Simulation summary

Compound & System & Functional & Remark & Result \\
\hline
substitutional fluorine impurity (F_O) in amorphous In-Ga-Zn-O of composition In:Ga:Zn = 10:1:1 & avg. over sites & HISS & a learned potential made the glass; not checked against measurements; a lower hop is often missed; one hop doesn't show how mobile it is; the sites that gave a value needn't be typical & lowest single-hop barrier (charge +1, F moves to another place) 1.88 eV \\
single H trapped at an O vacancy in amorphous In–Hf–O with an In:Hf cation ratio of 5:1 & avg. over sites & HSE & a learned potential made the glass; not checked against measurements; in r2SCAN it would probably ionise first at some sites & lowest single-hop barrier (charge +1, from H on metal to a hydroxyl) 1.23 eV; lowest single-hop barrier (charge +1, H moves among the metals) 1.19 eV \\
interstitial O in non-crystalline In-Ga oxide of metal ratio In:Ga = 1:1 & mean over 3 sites with 3 In + 1 Ga around the defect's anion & HSE & a learned potential made the glass; not checked against measurements; it may sooner change its charge at some sites; a lower hop is often missed & lowest single-hop barrier (charge -2, the spare oxide ion moves on) 0.80 eV \\
an O vacancy in amorphous InGaZnO4 of low density (5.24 g/cm³) & mean over 3 sites with 1 In + 2 Ga around the O site & HSE & a learned potential made the glass; not checked against measurements & lowest single-hop barrier (charge +2, the vacancy moves) 0.78 eV \\
interstitial H in non-crystalline In-Ta oxide of metal ratio In:Ta = 5:1 & avg. over sites & DD-PBE0 & a learned potential made the glass; not checked against measurements; in r2SCAN it would probably ionise first at most sites & lowest single-hop barrier (charge -1, H moves among the metals) 1.00 eV \\
oxygen vacancy in amorphous tin–zinc oxide (Sn:Zn atomic ratio 1:1) & avg. over sites & DD-PBE0 & a learned potential made the glass; not checked against measurements; in r2SCAN it would probably ionise first at most sites; a larger cell would probably lower r2SCAN's barrier at most sites & lowest single-hop barrier (charge 0, the vacancy moves) 1.63 eV \\
interstitial H in non-crystalline Ga-Zn oxide of metal ratio Ga:Zn = 1:1 & averaged over 8 sites with neighbourhood 1 Ga + 1 Zn & HSE & a learned potential made the glass; not checked against measurements; in r2SCAN it would probably ionise first at some sites & lowest single-hop barrier (charge -1, H moves among the metals) 0.69 eV \\
interstitial H in amorphous In-Si oxide (In:Si = 14:1) & mean over sites & r²SCAN & a learned potential made the glass; not checked against measurements; in r2SCAN it would probably ionise first at some sites & lowest single-hop barrier (charge -1, H moves among the metals) 0.84 eV \\
vacant O site in amorphous In–Sn–Zn oxide (In:Sn:Zn = 3:1:2) & avg. over sites & r²SCAN & a learned potential made the glass; not checked against measurements & lowest single-hop barrier (charge +2, the vacancy moves) 0.64 eV \\
V_O containing one H in amorphous In_1Sn_1Zn_1O_x & avg. over sites & r²SCAN & a learned potential made the glass; not checked against measurements; in r2SCAN it would probably ionise first at some sites & lowest single-hop barrier (charge +1, from H on metal to a hydroxyl) 1.15 eV; lowest single-hop barrier (charge +1, H moves among the metals) 2.01 eV \\
molecular O2 trapped interstitially in an amorphous In/Ga/Zn oxide, In:Ga:Zn = 1:3:2 & averaged over sites lining the voids & DD-PBE0 & a learned potential made the glass; not checked against measurements; it may sooner change its charge at most sites; a lower hop is often missed; one hop doesn't show how mobile it is; the sites that gave a value needn't be typical & lowest single-hop barrier (charge 0, O2 moves to another place) 1.87 eV \\
interstitial F in amorphous In-Zn oxide (In:Zn = 1:1) & mean over sites & r²SCAN & a learned potential made the glass; not checked against measurements; a lower hop is often missed; one hop doesn't show how mobile it is & lowest single-hop barrier (charge -1, F moves to another place) 0.96 eV \\
F_O in amorphous In-Ga oxide (In:Ga = 3:1) & avg. over sites & HSE & a learned potential made the glass; not checked against measurements; a lower hop is often missed; one hop doesn't show how mobile it is & lowest single-hop barrier (charge +1, F moves to another place) 1.74 eV \\
interstitial Cl in non-crystalline In-Zn oxide of metal ratio In:Zn = 1:5 & avg. over sites & r²SCAN & a learned potential made the glass; not checked against measurements; a lower hop is often missed; one hop doesn't show how mobile it is & lowest single-hop barrier (charge -1, Cl moves to another place) 1.36 eV \\
molecule of O2 occupying an interstice in an amorphous oxide of In and Ga in the atomic ratio 1:5 & averaged over sites lining the voids & r²SCAN & a learned potential made the glass; not checked against measurements; only 4 of 8 sites gave a value; it may sooner change its charge at most sites; a lower hop is often missed; one hop doesn't show how mobile it is; the sites that gave a value needn't be typical & lowest single-hop barrier (charge 0, O2 moves to another place) 1.96 eV \\
single H trapped at an O vacancy in amorphous Sn–Zn–O with an Sn:Zn cation ratio of 2:1 & avg. over sites & HISS & a learned potential made the glass; not checked against measurements & lowest single-hop barrier (charge +1, H moves among the metals) 2.05 eV \\
interstitial F in non-crystalline In-Zn oxide of metal ratio In:Zn = 1:2 & avg. over sites & HISS & a learned potential made the glass; not checked against measurements; a lower hop is often missed; one hop doesn't show how mobile it is & lowest single-hop barrier (charge -1, F moves to another place) 1.00 eV \\
interstitial H in non-crystalline In-Ti oxide of metal ratio In:Ti = 5:1 & avg. over sites & r²SCAN & a learned potential made the glass; not checked against measurements & lowest single-hop barrier (charge +1, the proton moves to another O) 0.70 eV \\